First-principles data

With perturbation theory (r2SCAN), we obtain for SnHgTl2Te4 (I-42m) a high-frequency dielectric constant used as input to AMSET of 13.6.

With perturbation theory (r2SCAN), we obtain for BeGeP2 (I-42d) a high-frequency dielectric constant used as input to AMSET of 9.6.